HSE06 on r2SCAN geometries gives an O atom (bonded to 2 In and 2 Ga; 3.91 Å from the defect) at interstitial H (charge -1; as H on metal; nearest metals Ga at 1.6 Å, In at 2.9 Å, Zn at 2.9 Å, In at 3.1 Å and Zn at 3.1 Å) in reduced-density amorphous InGaZnO₄ (ρ = 4.75 g cm⁻³) (remark: such values missed their lab check; a learned potential made the glass; the structure isn't a minimum in HSE06; usually not the lowest form at this charge; includes a lasting rearrangement of the glass) a quadrupole coupling C_Q of ¹⁷O of -3.56 MHz.